Simulation summary

cubic Al2 Pt1 in #225, fluorite-type structure, in compression along [111], other stresses relaxed; DFT-r2SCAN (remark: past the first instability in r2SCAN); d_min(Al–Al) at peak stress (neighbor pairs of the unstrained lattice): 2.64 angstrom; largest separation of initially neighboring aluminum atoms at the highest stress reached: 3.36 angstrom; smallest platinum–aluminum separation at maximum stress between atoms that were neighbours at zero strain: 2.4 angstrom; maximum Pt–Al bond length at peak stress (bonds as defined in the unstrained crystal): 2.60 angstrom